DFT results

Calculations on an oxygen divacancy (V_O–V_O) in HfO2 (hafnium oxide) (Pca2_1, no. 29) (charge -1, spin 1/2, on the O site with 4 Hf at a mean 2.18 Å and the O site with 4 Hf at a mean 2.18 Å, about C1 symmetry, nucleus: Hf with 5 O at 2.04 to 2.26 Å, 3.26 Å from the atom with the most spin) with HSE06 (remark: hardly checked against measurements for such a metal; this charge is never the stable one; the electron may be partly the host's own; the orbital term is left out, and may be large; the isotropic part lacks core polarization) yield a ¹⁷⁷Hf Fermi contact hyperfine interaction of 81.7 MHz and a ¹⁷⁷Hf dipolar HFC A_dip (A∥ = A_iso + 2A_dip) of 6.12 MHz.

With PBEsol on HSE06 geometries, we obtain for a hafnium–oxygen divacancy (V_Hf–V_O) in HfZrO4 (HZO) (Pc, no. 7) (polar orthorhombic phase, Hf and Zr in alternate (001) planes, charge -3, spin 1/2, on the O site with 2 Hf and 1 Zr at a mean 2.11 Å, about C1 symmetry, nucleus: Hf with 6 O at 2.02 to 2.23 Å, 3.54 Å from the atom with the most spin) (remark: hardly checked against measurements for such a metal; the isotropic part lacks core polarization) a ¹⁷⁷Hf Fermi contact hyperfine interaction of 108 MHz and a ¹⁷⁷Hf dipolar HFC A_dip (A∥ = A_iso + 2A_dip) of 10.2 MHz.

Calculations on an interstitial hydrogen atom in HfSiO4 (hafnium silicate) (I4_1/amd, no. 141) (charge 0, spin 1/2, about C2 symmetry, nucleus: Hf with 8 O at 2.11 to 2.29 Å, 2.87 Å from the atom with the most spin, mean of 2 alike) with DD-PBE0 on HSE06 geometries (remark: this charge is never the stable one; the isotropic part lacks core polarization) yield a ¹⁷⁷Hf Fermi contact hyperfine interaction of -3.25 MHz and a ¹⁷⁷Hf dipolar HFC A_dip (A∥ = A_iso + 2A_dip) of -0.07 MHz.